Simulation summary

aluminum-nitrogen glass (50 at.% Al and 50 at.% N), O_N, mean over sites, Fermi level at the valence band's top, against O2 molecules and N2 molecules | r2SCAN meta-GGA (remark: the same calculation in HSE06 failed its lab check in oxides; a learned potential made the glass) | formation energy of the +1 charge state -4.03 eV | formation energy of the 0 charge state -1.74 eV | formation energy of the -1 charge state 0.58 eV
lanthanum magnesium strontium oxynitride glass (La0.8Mg0.12Sr0.08O1.278N0.082) | r²SCAN+rVV10 (remark: a learned potential made the glass) | high-frequency dielectric constant 4.32 | static dielectric constant κ 25.3